Calculated properties

| compound | space group | case | method | remark | ionization energy [eV] | experimental value |
|---|---|---|---|---|---|---|
| Zn3S2Se | R3m | (11-20) surface, 7.7 Å film | PBEsol | - | 6.0 | - |
| SnO (tin monoxide) | Pmn21 | ultrathin sheet, 3-layer stack | HSE06@PBE | - | 5.6 | SnO (P4/nmm): ionisation energy 4.65 eV (film, p-type, measured in air, photoelectron spectroscopy in air) |
| NaCuSe | P4/nmm | (100) surface, 4.0 Å film | PBEsol | - | 2.7 | - |
| MgO | Fm-3m | (110) surface, 8.9 Å film | PBE | - | 4.6 | MgO (Fm-3m): ionisation energy 6.7 eV (MIES) |
| Ta2O5 (tantalum pentoxide) | Cmmm | (010) facet, t_film = 13.0 Å | r2SCAN | - | 5.9 | - |
| β-germanium nitride | - | (0001) facet, t_film = 7.7 Å | HSE06@PBE | - | 6.8 | - |
| zinc-blende indium antimonide | F-43m | (110) facet, t_film = 9.4 Å | HSE06 | - | 4.9 | ionisation energy 4.77 eV (single crystal, (110) face, 300 K, p-type, 5e14 cm-3, photoelectric emission) |
| α-magnesium chloride | - | ultrathin sheet, 3-layer stack | PBE+D3(BJ) | - | 8.1 | - |
| ordered W0.5Mo0.5O3 | Pm | ultrathin sheet, number of layers: 1 | r2SCAN | doubtful | 9.1 | - |
| WSSe | R3m | sheet, 1 layer | r2SCAN+rVV10 | doubtful | 6.0 | - |
| CrBr3 | R-3 | sheet, 1 layer | HSE06 | - | 7.5 | - |
| WS2 (tungsten disulfide) | - | V_{S}^0 center in a sheet, with +1.2% equibiaxial in-plane strain applied to a 36-atom cell | HSEsol | - | 6.1 | - |
| orthorhombic tridymite (silica) | C2221 | (110) facet, t_film = 13.2 Å | LDA | - | 6.8 | SiO2 (amorphous): ionisation energy 9.4 eV |
| InAl2Sb3 | Imm2 | (010) surface, 6.7 Å film | PBE | - | 4.7 | - |
| Al2Si2Sr | P-3m1 | (11-20) facet, t_film = 4.2 Å | PBE | - | 3.8 | - |
| Ge3Si2Sn | Imm2 | (010) facet, 18.0 Å layer with hydrogen surface passivation | LDA | - | 4.2 | - |
| SnSSe | Cm | sheet, 2 layers | vdW-DF-C09 | doubtful | 6.1 | - |
| Pb4SnSe5 | I4/mmm | (100) surface, 8.6 Å film | PBEsol | - | 4.5 | - |
| SnSiO4 | Cmmm | (010) surface, 6.5 Å film | PBE | - | 7.5 | - |
| CuPt-ordered GaAs0.5Sb0.5 | - | (11-20) facet, t_film = 8.3 Å | RPBE | - | 4.6 | - |
| Mg6SiSn2 | Immm | (001) surface, 21.0 Å film | HSE06 | - | 4.2 | - |
| ordered Ge0.75Si0.25 | P-4m2 | (100) facet, 5.9 Å layer with hydrogen surface passivation | PBEsol | - | 4.6 | - |
| FMgNZn | P-6m2 | (11-20) facet, t_film = 5.3 Å | PBEsol+D3 | - | 4.6 | - |
| InRbS2 | I-42d | (110) facet, t_film = 7.8 Å | vdW-DF-C09 | - | 4.6 | - |